Calculated properties

hexagonal lanthanum sesquioxide, cobalt incorporated on the lanthanum sublattice, charge 0, spin 2, about Cs symmetry, nucleus: La with 7 O at 2.36 to 2.73 Å, 3.96 Å from the atom with the most spin, mean of 2 alike by r2SCAN on HSE06 geometries (remark: hardly checked against measurements for such a metal; the isotropic part lacks core polarization) => ¹³⁹La Fermi contact hyperfine coupling 5.97 MHz, axial component T of the ¹³⁹La A-tensor (A∥ = a_iso + 2T) 1.08 MHz